When trigonal Sr2CdZnO2Se2 in P3m1, no. 156 is calculated with LAK, the electron effective mass m* is 0.24 m_e.

We ran PBEsol on orthorhombic Ba4AgAuO6 in Cmcm, no. 63 (at 15 GPa) and found that its hole effective mass mh* harmonically averaged over directions is 0.580 m_e.

We ran r2SCAN on cubic W6NiGa in Pm-3, no. 200 (+3.6% biaxial strain in the (110) plane, other dimensions held) and found that its DOS near EF (about ±0.2 eV) is 0.592 states/eV per atom, its energy difference ΔE with respect to the unstrained lattice is 71.39 meV atom⁻¹ and its average in-plane stress (tensile positive) is 19.46 GPa.

When monoclinic ZnCdS4 in P21/c, no. 14 is calculated with SCAN+rVV10, the ΔEf is -0.53 eV per atom.

When rhombohedral BeZn6Te7 in R3, no. 146 is calculated with PBEsol, the elastic modulus C13 is 29.10 GPa, the elastic modulus C33 is 98.66 GPa, the elastic modulus C44 is 23.10 GPa, the polycrystalline Poisson's ratio ν (Hill average) is 0.285, the polycrystalline longitudinal sound velocity is 3.908 km s⁻¹ and the isotropic aggregate VS is 2.144 km s⁻¹.

We ran PBEsol on tetragonal MgLi2SiS4 in I-42m, no. 121 and found that its mean atomic volume is 19.7 A^3/atom.

When Nb8Co4SnSb3 in Cm (-2.4% biaxial strain in the (100) plane) is calculated with r2SCAN, the longest Sb–neighbour distance in the first coordination sphere is 2.953 Å and the strain along the (100) plane normal is 3.420 %.

We ran PBEsol on hexagonal Sc6MnAs2 in P-62m, no. 189 and found that its DOS near EF (about ±0.2 eV) is 0.742 states/eV per atom.